Simulation summary

formula, space group, system, functional, result
wurtzite-stannite Cu₂CdSiS₄, -, at 5 GPa, HSE, longest distance from Cd to its first shell of neighbours 2.517 Å; change in volume -5.768 %
Cd₄MgHgSe₄Te₂, No. 25, at 3 GPa, HSE, longest distance from Cd to its first shell of neighbours 2.761 Å; change in volume -5.582 %
Mg₂Cd₃S₃Se₂, No. 44, -0.5% uniaxial strain along [001], HSE, longest distance from Cd to its first shell of neighbours 2.642 Å; mean transverse strain 0.203 %